* copper dialuminide [I4/mcm, No. 140], I at a vacancy trap on the Cu sublattice, 3 Cu and 10 Al around I, with one Al hop giving V_Al + Al_Cu: PBEsol on rescaled r2SCAN geometries (remark: not checked against measurements; the small cell strains the interstitial, raising its energy) vacancy trapping energy of interstitial iodine neglecting zero-point energy (positive when trapping is favorable) 2.25 eV, I–vacancy binding energy (relative to interstitial I, positive for attraction, with r2SCAN ZPE correction) 2.25 eV